rev-vdW-DF2 gives the CO/WSi₂(112) adsorption system (tetragonal phase, Si-terminated, 14.5 Si/nm² preadsorbed) (1.24 nm² cell) (remark: the surface itself rearranges; the search may have missed a lower arrangement of the layer) a q_ads (Bader) of -2.63 e, a work function change upon adsorption, ΔΦ of 0.07 eV and an upper end of the adsorbate's harmonic vibrational spectrum of 874 cm-1.
DFT-r2SCAN gives the C_i–Cl_Mo defect pair in Mo (molybdenum) (Im3̄m) (108-site supercell, 2.76 Å apart, sharing no host neighbours, C beside 5 Mo) an off-center displacement of Cl of 0.54 Å.